Simulation summary

r2SCAN+rVV10 predicts that H<sub>2</sub>O<sub>2</sub> adsorption on fluorinated monoclinic HfO<sub>2</sub>(001), bridging F coverage 7.6 nm⁻² (intact molecule, surface coverage 0.95 nm^-2) (remark: one of several forms of this termination; the surface is metastable, as it has a lower form) has a shortest O-Hf bond length between adsorbate and surface of 2.35 Å, a H-bond distance (shortest), adsorbate O-H donor, H···O acceptor of 1.75 Å, a largest change in O-H bond length on adsorption of 0.035 Å and a largest change in d(O–O) from the free to the adsorbed molecule of 0.003 Å.